First-principles data

Task: estimate the DFT-PBEsol result for randomly distributed substitutional Ge on Ta sites in Ta (No. 229) (6.0 defects per 100 lattice sites).
Answer: d_min(Ge–Ge) 3.08 Å, d_min(Ge–Ta) 2.70 Å and d_min(Ta–Ta) 2.72 Å